DFT results

With ωB97X-D3(BJ), we obtain for the gas-phase reaction of the precursor Ir(hfac)(CO) with the co-reactant H2O, giving IrH(hfac)(OH)(CO) by oxidative addition (hfac: hexafluoroacetylacetonate) a Hirshfeld partial charge on the Ir atom of the first reactant of 0.16 e, a separation between the O and H atoms of the second reactant's reacting bond of 0.96 Å, a Mayer bond order (MBO) of the reactive O–H bond in the second reactant of 1.00 and a charge on the oxygen centre in the second reactant by Hirshfeld partitioning of -0.33 e. Calculations on the gas-phase reaction Ir(Me-amd)(CO)2 + SiH2Cl2 → Ir(Me-amd)(SiH2Cl)Cl(CO)2 (Me-amd: N,N'-dimethylacetamidinate) with ωB97X-D3(BJ) yield a Hirshfeld partial charge on the Ir atom of the first reactant of 0.06 e, a separation between the Si and Cl atoms of the second reactant's reacting bond of 2.04 Å, a Mayer bond order (MBO) of the reactive Si–Cl bond in the second reactant of 1.18 and a charge on the silicon centre in the second reactant by Hirshfeld partitioning of 0.35 e.